First-principles data

We ran HSE06, as a correction to r²SCAN+rVV10 on the (110) facet of K2SrSnSe4 [#121] (remark: about 2.3 eV more on a face of like energy) and found that its ionisation energy by HSE06 at the most stable face is 4.30 eV and its electron affinity by HSE06 is 1.43 eV.
When Zn5Te4S [#44] is calculated with r²SCANh, the volume is 26.6 Å³ per atom.
When the (001) surface of Dy2ThGa4 [Immm] is calculated with DFT (r2SCAN) (remark: on (001), O next to Dy, H to Dy and Ga), the barrier to splitting adsorbed H2O in r2SCAN is 0.33 eV, the energy of H2O's fragments side by side in r2SCAN is -1.83 eV and the transition-state energy for splitting H2O in r2SCAN is -0.554 eV.
When a neutral O vacancy in raspite (PbWO4) [P21/c] is calculated with DFT (r2SCAN), the change of the net moment by a vacancy is 0.00 μB.
We ran hybrid DFT (HSE06) on Zn2TeO5 [#15] and found that its volume is 11.2 Å³ per atom.
We ran the study of adsorption in BEEF-vdW (on RPBE's structures) on the (0001) facet of V5Al2C3 [#166] and found that its spread of the adsorption energy of H over BEEF-vdW's ensemble is 0.10 eV, its spread of the adsorption energy of OH over BEEF-vdW's ensemble is 0.31 eV and its spread of the adsorption energy of H less that of OH over BEEF-vdW's ensemble is 0.24 eV.
When As_Se in KLiSe [#129] is calculated with the study of a defect (r²SCAN+rVV10, against HSE06's band edges), the defect's formation energy in mid-gap, under the growth that favours it is 0.72 eV.
We ran r²SCAN+rVV10 on TlRe6Se8Cl3 [#2] and found that its volume is 23.1 Å³ per atom.
When ReRh2Pt [#123] is calculated with DFT (r2SCAN), the volume is 14.3 Å³ per atom.
When Li16MnFe8B7O32 [#5] is calculated with hybrid DFT (HSE06), the density is 3.24 g/cm³ and the energy above competing phases is 58 meV/atom.
When interstitial Na in AlTa2O6 [P42/mnm] is calculated with DFT (r2SCAN) (remark: with one Al atom pushed out of its site), the voltage for one added Na atom is -1.75 V and the volume that one added Na atom takes up is 18.5 Å³.
When Sr2FePdO6 [#148] is calculated with DFT (r2SCAN), the shear modulus is 40 GPa and the Young's modulus is 110 GPa.
When quartz-type BPO4 is calculated with r²SCAN+rVV10, the energy of formation is -2.49 eV per atom.
We ran hybrid DFT (HSE06) on BaSrI4 [#74] and found that its theoretical band gap is 4.73 eV.
When AgZn3GaSe5 [#1] is calculated with r²SCAN+rVV10, the theoretical band gap is 1.42 eV.
When TiBe8Sn7As12P4 [#1] is calculated with r²SCANh, the net moment is 0.00 μB per atom.
We ran DFT (r2SCAN) on ScZr3N [#221] and found that its shear modulus is 64 GPa and its Young's modulus is 164 GPa.
When MgP2 [Pna21] is calculated with r²SCAN+rVV10, the bulk modulus is 60 GPa.
When the (100) facet of Cs2PtAs2 [#63] (atoms: as cut) is calculated with HSE06, as a correction to r²SCAN, the ionisation energy by HSE06 is 3.87 eV and the electron affinity by HSE06 is 2.31 eV.
We ran DFT (r2SCAN) on a dilute Sn solute in ScTi2N3 [Immm] and found that its heat of solution of Sn is 3.39 eV, its heat of solution of Sn at saturation is 3.39 eV and its change of volume by one atom of Sn is 6.8 Å³.
When Sb4Te3 [#166] is calculated with r²SCAN+rVV10, the net moment is 0.00 μB per atom.
We ran the study of a defect (r²SCAN+rVV10, against HSE06's band edges) on N_i in CsK2Au3Sb2 [#166] and found that its defect's formation energy in mid-gap, under the growth that favours it is 3.31 eV and its interstitial's formation energy in mid-gap, from its element is 2.28 eV.
When Ba2AlGe2 [C2/m] is calculated with DFT (r2SCAN), the density is 4.37 g/cm³, the energy above competing phases is 248 meV/atom, the cohesive energy is 3.47 eV/atom and the states at Fermi level is 0.34 per eV per atom.
We ran DFT (r2SCAN) on hexagonal CuS and found that its density is 4.74 g/cm³, its energy above competing phases is 8 meV/atom, its cohesive energy is 3.70 eV/atom and its states at Fermi level is 0.28 per eV per atom. Experiment gives it a density of 4.68 g/cm³ and a cohesive energy of 670.2 kJ/mol (298 K).